DFT results

When a bismuth atom occupying a tellurium lattice site (Bi(Te)) (next to 3 Mn and 1 Pd) in PdMnTe2 (R3m) (1 in 14) is calculated with MACE-MPA-0 (machine-learned potential) (remark: doubtful: it includes the strain energy of another functional's geometry), the substitution energy is 0.98 eV.
We ran r2SCAN+D3(BJ) on an aluminum atom occupying an indium lattice site (Al(In)) in Ga5InS6 (P3m1) (1 in 4) and found that its substitution energy is -1.02 eV.
We ran DFT (PBEsol) on a fluorine atom occupying a nitrogen lattice site (F(N)) in wurtzite InN (1 in 18) (remark: doubtful) and found that its substitution energy is -1.82 eV.
We ran DFT (PBEsol) on a nickel atom occupying a copper lattice site (Ni(Cu)) in CuPdYLa (F-43m) (1 in 8) and found that its substitution energy is -0.23 eV.
When a palladium atom occupying a hafnium lattice site (Pd(Hf)) in HfGeO4 (I4_1/a) (1 in 8) is calculated with DFT (r2SCAN), the substitution energy is 12.48 eV.
When a tungsten atom occupying a molybdenum lattice site (W(Mo)) in Mo2CaO4 (Imma) (1 in 8) is calculated with GAM (remark: doubtful: it includes the strain energy of another functional's geometry), the substitution energy is 1.24 eV.
When an indium atom occupying a lead lattice site (In(Pb)) (6-fold site) in Pb2STe (Pmc2_1) (1 in 16) is calculated with PET-OMat-S (machine-learned potential), the substitution energy is 0.43 eV.
We ran PET-MAD-S 1.6 (machine-learned potential) on a strontium atom occupying a barium lattice site (Sr(Ba)) (site 2 of 2) in Bi2Ba2O7 (Imma) (1 in 8) and found that its substitution energy is -0.05 eV.
When a tin atom occupying an aluminum lattice site (Sn(Al)) in AlRu4Sc2Mg (P4/mmm) (1 in 4) is calculated with DFT (r2SCAN), the substitution energy is 0.48 eV.
We ran DFT (r2SCAN) on a calcium atom occupying a magnesium lattice site (Ca(Mg)) in Pt2TiMgSr (I-4m2) (1 in 5) and found that its substitution energy is 0.70 eV.
We ran hybrid DFT (HSE06) on a rhodium atom occupying a nickel lattice site (Rh(Ni)) in B2 AlNi (1 in 16) and found that its substitution energy is -1.09 eV.
When an oxygen atom occupying a fluorine lattice site (O(F)) (next to 2 Co) in AlCoAg2F7 weberite (1 in 28) is calculated with hybrid DFT (HSE06) (remark: doubtful: two programs disagree under PBEsol), the substitution energy is 2.79 eV.
We ran hybrid DFT (HSE06) on Ga substituting for Zn (site 1 of 3) in Mg3La2Zn3 (R3m) (1 in 12) and found that its substitution energy is -0.36 eV.
We ran rev-vdW-DF2 on a platinum atom occupying an aluminum lattice site (Pt(Al)) in B2 AlPd (1 in 16) (remark: doubtful: it includes the strain energy of another functional's geometry) and found that its substitution energy is 0.41 eV.
We ran PET-OMAD-S (machine-learned potential) on Pb substituting for Ga (10-fold site) in ScPdGa4 (P21/m) (1 in 16) and found that its substitution energy is 0.82 eV.
When a magnesium atom occupying a silver lattice site (Mg(Ag)) (next to 12 Ag) in Cu2Ag3 (R-3m) (1 in 21) is calculated with MACE-MPA-0 (machine-learned potential), the substitution energy is -0.61 eV.